DFT results

Within PBE+D3(BJ), 1T'-tantalum ditelluride [C2/m] (biaxially strained by +0.8% in the (001) plane) is found to have a longest Te bond length in the first coordination shell of 2.893 Å and a lattice strain perpendicular to the (001) planes of -0.238 %.